## splitting of surface-bound MoO2Br2 into adsorbed MoOBr2 and one oxygen adatom on the silicon-terminated (112) face of tetragonal MoSi2 precovered with 6.5 bromine atoms per square nanometer, 1.24 nm² surface supercell
harmonic transition-state theory on rev-vdW-DF2 results
remark: this method missed its lab check on clean surfaces' barriers; the surface itself rearranges; it may split as it lands; the layer has a lower arrangement that the search missed; the saddle has no imaginary mode on a rigid slab; may be too fast, as any rise to the separated fragments isn't counted
log10 k_fwd (s⁻¹) at 200 °C: 0.9
log10 k_fwd (s⁻¹) at 300 °C: 3.0
log10 k_fwd (s⁻¹) at 400 °C: 4.5

## reaction 6 Cu(s) + O3(g) → 3 Cu2O(s)
r2SCAN+rVV10//rev-vdW-DF2 results
remark: not checked against measurements
ΔE_el for the reaction: -6.23 eV
Gibbs free energy change at 200 °C for gaseous reactants and products each at 1 bar: -5.47 eV
Gibbs free energy change at 300 °C for gaseous reactants and products each at 1 bar: -5.32 eV
Gibbs free energy change at 400 °C for gaseous reactants and products each at 1 bar: -5.18 eV

## bare HfO2(-111) slab of the monoclinic polymorph, reaction ZrCp(NMe2)3 → Zr(C5H5)(NMe2)2* + NMe2* (dissociative adsorption), surface cell area 1.31 nm²
ωB97M-V//r2SCAN+rVV10 results
remark: r2SCAN+rVV10 missed its lab check on barriers; a more strongly bound state lies off this path
forward reaction barrier from the adsorbed state: 0.90 eV
E_a,overall (largest energy increase from any state to a later one): 0.90 eV

## amorphous In-Ga-Zn oxide (In:Ga:Zn = 2:1:1), H atom (neighbours Zn at 1.66 Å (which has 3 O), In at 1.82 Å (4 O); nearest O at 2.37 and 2.72 Å) at an O vacancy with one H 3.4 Å away (charge -1; as H on metal; the missing O was bonded to 3 In and 1 Zn; the metals nearest to the vacant site are Ga at 1.6 Å, In at 1.7 Å, In at 2.4 Å, Zn at 3.0 Å and In at 3.6 Å)
HSE06 on r2SCAN geometries results
remark: such values missed their lab check, which had only other elements; a learned potential made the glass; metals trap two of the electrons, and in HSE06 such forms are almost never as stable as charge +1
quadrupolar coupling C_Q(²H): 0.065 MHz
quadrupolar asymmetry parameter η_Q: 0.43

## bare Mo(110) slab, C atom (bonded to H, 2 C and Ru; one of 3 alike) of intact adsorbed (benzene)(1,3-cyclohexadiene)ruthenium, adsorbed at a surface density of 0.89 × 10¹⁴ per cm²
r2SCAN+rVV10 results
remark: partly dissociated, with a bond stretched by over 18%
C–H bond length: 1.09 Å
shortest C–C bond: 1.39 Å
upper end of the C–C bond-length range: 1.51 Å
C–Ru bond length: 2.33 Å
vertical offset Δz from the highest non-H atom of the pre-adsorption surface: 4.2 Å

## CF3CO* on N-precovered Ir(111), 3.9 N nm⁻², 1.03 nm² surface supercell
optB88-vdW//rev-vdW-DF2 results
remark: the same calculation in rev-vdW-DF2 missed its lab check on clean surfaces
E_f (vs. H2O(g), CH4(g), HF(g), H2(g)): 3.82 eV
shift in adsorption energy vs. the clean surface (positive if weaker): 0.33 eV

## 8-formula-unit perovskite SrHfO3 cell containing 1 Zn in place of Hf and 1 vacant O site, stress-free P1 cell, most stable ordering found, pseudocubic frame with a ≤ b ≤ c, single-domain state at 0 K, strain held fixed
DFT-LDA results
remark: the same calculation in r2SCAN+rVV10 missed its lab check
min. principal dielectric constant (static): 21.7
second-largest eigenvalue of the total (electronic + ionic) dielectric tensor: 25.0
static relative permittivity ε_r (maximum principal value): 27.5

## reaction SiH3N(CH3)2* → N(CH3)2* + SiH3* on Ni/Si-terminated NiSi(111) precovered with 0.6 iPr-dad per nm², 1.54 nm² cell, iPr-dad: 1,4-diisopropyl-1,4-diazabutadiene
RPBE//rev-vdW-DF2 results
remark: the top lies below the separated reactants or products
transition-state level on the energy profile, with the gas-phase reactant as zero: 0.06 eV

## single H adatom on the uncovered wurtzite ZnO(10-10) surface
r2SCAN+rVV10 results
remark: may depend on the cell and k-mesh
adatom–O bond length (shortest) at the most stable site: 0.97 Å
adatom z coordinate at its ground-state site, with the clean surface's topmost atom at z = 0: 0.95 Å
Bader partial charge at the energetically preferred site: 0.58 e
adatom spin moment magnitude (Hirshfeld) at the preferred adsorption site: 0.01 μ_B

## polar o-Hf0.5Zr0.5O2 with 12.5% of the cations replaced by Ga and 3.12% of the O sites left vacant as compensation, (111) film, equibiaxial strain 0%, one SQS realization (Hf14Zr14Ga4O62), lowest unconstrained path found for polarization switching in 32 f.u.
r2SCAN meta-GGA results
remark: not checked against measurements
ferroelectric switching barrier: 79.8 meV per formula unit

## (101)-oriented alpha-cristobalite SiO2 with 4.9 Q3 Si-OH surface sites per nm², band of the Si-O stretch of OH bonded to Si and Ta (mixed with the Si-O stretch of OH bonded to Si; one mode per cell) at the reacting site before the step Ta-O-H* + HfCl4 → Ta-O-HfCl3* + HCl (earlier: TaCl5 binds at O-H and loses Cl as HCl, then H2O replaces the grafted group's Cl with OH, releasing HCl (four times)), 1.6 nm² supercell
r2SCAN+rVV10 results
average length of the stretching bonds: 1.644 Å
bond-parallel Cartesian force constant k_∥ between the two bonded atoms: 23.1 eV/Å²
fraction of the band's vibrational character from the assigned motion: 45 %

## tetragonal TiAl3 [No. 139], chemical (antisite) disorder, D022 ordering, S = 0.00 on a scale where 1 is full order and 0 complete disorder, spin-polarized from parallel moments, frozen ions, averaged over all directions
PBEsol + Kubo-Greenwood results
remark: not checked against measurements; a cell changed shape, which a film might not allow; relaxed without spin
residual resistivity ρ_↑ of the spin channel parallel to the initial magnetic moments: 230 uOhm cm
spin-down residual resistivity (spin antiparallel to the initial moments): 230 uOhm cm